First-principles data

LDA run on KHBr2 in R-3m, No. 166, -2.4% uniaxial strain along [1-100] finished: computed energy gap = 4.3 eV
r²SCAN run on MgHfN2 in I41/amd, No. 141 finished: E_form = -1.8 eV atom⁻¹
PBE0 run on Al2CO in R-3m, +2.25% biaxial strain in the (10-10) plane finished: computed energy gap = 2.2 eV
HSE run on ordered Co3Si0.5Ge0.5 in Fm-3m, No. 225 finished: E_form = -0.3 eV atom⁻¹